DFT results

We ran PBEsol on spinel GeSi2N4 and found that its ΔH_f is -0.89 eV atom⁻¹.
We ran PBEsol on Sn2CdPb3Se6 (Cmmm, #65) and found that its ΔH_f is -0.48 eV atom⁻¹.
When 1T-tin diselenide (P-3m1, #164) is calculated with SevenNet-0+D3(BJ) (machine-learned potential), the ΔH_f is -0.42 eV atom⁻¹. In the lab, it shows a formation enthalpy of -121.34 kJ/mol.
We ran r2SCAN on SnMg2SiO6 (R3, #146) and found that its ΔH_f is -2.66 eV atom⁻¹.
When Hf4PbSrBa2O12 (I4/mmm, #139) is calculated with r2SCAN, the ΔH_f is -3.51 eV atom⁻¹.
We ran r²SCAN+D3(BJ) on an ultrathin sheet of Sb2S3 (antimony trisulfide) (C2/m, #12) (1 ML) (remark: doubtful: it includes the strain energy of another functional's geometry) and found that its ΔH_f is -0.29 eV atom⁻¹.
We ran r²SCAN+D4 on wurtzite gallium antimonide (P63mc, #186) and found that its ΔH_f is -0.20 eV atom⁻¹. In experiments on GaSb (F-43m), the formation enthalpy is -41.8 kJ/mol (298 K).
We ran PBE on Sn2CuAu (Pnnm, #58) and found that its ΔH_f is -0.11 eV atom⁻¹.
We ran SevenNet-l3i5 (machine-learned potential) on an ultrathin sheet of Sb2OS2 (antimony oxysulfide) and found that its ΔH_f is -0.60 eV atom⁻¹.
We ran LDA on Sn3Pb3S5Se (Cm, #8) (remark: doubtful: it includes the strain energy of another functional's geometry) and found that its ΔH_f is -0.50 eV atom⁻¹.
We ran PET-OMat-S (machine-learned potential) on an ultrathin sheet of ReV3S8 and found that its ΔH_f is -0.86 eV atom⁻¹.
We ran PET-OMAD-S (machine-learned potential) on In4HgZnS8 (F-43m, #216) and found that its ΔH_f is -0.58 eV atom⁻¹.
When vacancy-ordered double perovskite cesium hexachloroplumbate(IV) is calculated with PBEsol (remark: doubtful: it includes the strain energy of another functional's geometry), the ΔH_f is -1.42 eV atom⁻¹.
We ran rSCAN on SnTiSr2O6 (P4/mmm, #123) (remark: doubtful: it includes the strain energy of another functional's geometry) and found that its ΔH_f is -2.95 eV atom⁻¹.
When Al4SbAs3 (P-43m) is calculated with LDA, the ΔH_f is -0.40 eV atom⁻¹.
When ZnMgO2 (P3m1, #156) is calculated with r2SCAN, the ΔH_f is -2.30 eV atom⁻¹.
When SnSi (I-4m2, #119) is calculated with RPBE (remark: doubtful: it includes the strain energy of another functional's geometry), the ΔH_f is 0.43 eV atom⁻¹.
We ran PBE+D3 on zinc-blende indium phosphide (remark: doubtful: it includes the strain energy of another functional's geometry) and found that its ΔH_f is -0.25 eV atom⁻¹. Measurements on it find a formation enthalpy of -88.7 kJ/mol (298 K).
We ran MACE-MPA-0 (machine-learned potential) on Sn2CuPt (Pnnm, #58) and found that its ΔH_f is -0.34 eV atom⁻¹.
We ran PET-OMat-S (machine-learned potential) on GeSi3C3Sn (P3m1, #156) and found that its ΔH_f is 0.37 eV atom⁻¹.
When AuZnP3 (C2/m) is calculated with PBE (remark: doubtful: it includes the strain energy of another functional's geometry), the ΔH_f is -0.03 eV atom⁻¹.
When Li4NH (lithium nitride hydride) (I41/a, #88) is calculated with PBE+D2 (remark: doubtful: it includes the strain energy of another functional's geometry), the ΔH_f is -0.60 eV atom⁻¹.
When fluorite-type In2Au is calculated with PBEsol, the ΔH_f is -0.25 eV atom⁻¹. Experimentally, it has a formation enthalpy of -18 kcal/mol (298.15 K).
When PtNi3 (C2/m) is calculated with PBEsol (remark: doubtful: it includes the strain energy of another functional's geometry), the ΔH_f is -0.02 eV atom⁻¹.